AM05 gives V6CrOsRu4 (space group Immm) (remark: doubtful: it includes the strain energy of another functional's geometry) an enthalpy of formation of -0.2 eV per atom.

PBEsol gives ordered Mg0.5Zn0.5S (space group P1, #1) (P1-ordered) an enthalpy of formation of -1.1 eV per atom.

PBEsol predicts that V2La5O12 (space group C2/m, #12) (ferromagnetic configuration) has an enthalpy of formation of -3.2 eV per atom.

r2SCAN predicts that Ge3Sn4C5 (space group P3m1, #156) has an enthalpy of formation of 0.9 eV per atom.

BEEF-vdW gives ordered Sc2S0.5Te2.5 (space group C2/m, #12) (remark: doubtful: it includes the strain energy of another functional's geometry) an enthalpy of formation of -1.2 eV per atom.

r2SCAN gives ZnSnCdSe3 (space group P3m1, #156) an enthalpy of formation of -0.5 eV per atom.

PBEsol gives Sn2Ag2Sr (space group Pmmn, #59) an enthalpy of formation of -0.4 eV per atom.

OFR2 predicts that ordered Cs0.5Rb0.5LaO2 (space group P-6m2, #187) has an enthalpy of formation of -2.7 eV per atom.

r2SCAN gives ordered Ba0.5Ca0.5ZrO3 (space group Amm2, #38) an enthalpy of formation of -3.6 eV per atom.

HSE06 gives TaSTe (space group F-43m, #216) an enthalpy of formation of -0.8 eV per atom.

RPA@r²SCAN predicts that Co6CrV (space group P-6m2, #187) (remark: doubtful: it includes the strain energy of another functional's geometry) has an enthalpy of formation of 0.0 eV per atom.

PBEsol gives La2Ni3MnGe4 (space group P-4m2) an enthalpy of formation of -0.7 eV per atom.

LDA predicts that AgCo2Cu2Al5 (space group C2/m) (remark: doubtful: it includes the strain energy of another functional's geometry) has an enthalpy of formation of -0.3 eV per atom.

HSE06 gives ordered PbCdS1.5Te0.5 (space group P4mm, #99) (remark: doubtful: it includes the strain energy of another functional's geometry) an enthalpy of formation of -0.4 eV per atom.

HSE06 gives AlIn3NAs3 (space group R3m, #160) (remark: doubtful: it includes the strain energy of another functional's geometry) an enthalpy of formation of -0.1 eV per atom.

HSE06 predicts that W2AlNaO8 (space group P-3m1, #164) has an enthalpy of formation of -2.4 eV per atom.

rMS-RPBEl predicts that PbY2 (space group P4/nmm, #129) has an enthalpy of formation of -0.6 eV per atom.

MS0 gives Zr2GaB (space group R-3m) (remark: doubtful: it includes the strain energy of another functional's geometry) an enthalpy of formation of -0.5 eV per atom.

r2SCAN predicts that LuBaTe2Br (space group P4/mmm, #123) has an enthalpy of formation of -1.8 eV per atom.

In experiments on CsCN (Pm-3m), the formation enthalpy is -27 kcal/mol (298 K). MACE-MPA-0 (machine-learned potential) predicts that CsCN (space group Pmmn, #59) has an enthalpy of formation of -0.3 eV per atom.

MACE-MPA-0 (machine-learned potential) gives Bi2Ba2O7 (space group Imma, #74) an enthalpy of formation of -1.8 eV per atom.

HSE06+D3(BJ) predicts that ordered Hf0.75Zr0.25S2 (space group R-3m, #166) (remark: doubtful: it includes the strain energy of another functional's geometry) has an enthalpy of formation of -1.8 eV per atom.

PBEsol gives Fe2MnPt (space group Fm-3m) an enthalpy of formation of 0.1 eV per atom.

r²SCAN+rVV10 gives OsSe2Br12 (space group C2/m, #12) an enthalpy of formation of -0.4 eV per atom.

RPA@r²SCAN predicts that Os2TaMg (space group P4/mmm, #123) (remark: doubtful: it includes the strain energy of another functional's geometry) has an enthalpy of formation of -0.1 eV per atom.

PBEsol gives KFr2I3 (space group P-3m1, #164) (P3m1-ordered, unlike-pair fraction 33%) an enthalpy of formation of -1.6 eV per atom.

PBEsol gives GaRe2C (space group P63/mmc, #194) an enthalpy of formation of 0.3 eV per atom.

PBEsol gives MoW4TaAs6 (space group P3m1, #156) an enthalpy of formation of 0.4 eV per atom.

PET-OMAD-S+D3(BJ) (machine-learned potential) gives Cd3PbS4 (space group Cm, #8) an enthalpy of formation of -0.6 eV per atom.

rSCAN predicts that BaSbO3 (space group C2/m, #12) has an enthalpy of formation of -2.3 eV per atom.

LDA gives AlRhCo (space group F-43m, #216) (remark: doubtful: it includes the strain energy of another functional's geometry) an enthalpy of formation of 0.0 eV per atom.

PBEsol predicts that Au5Ag3Hf4 (space group I4mm, #107) has an enthalpy of formation of -0.3 eV per atom.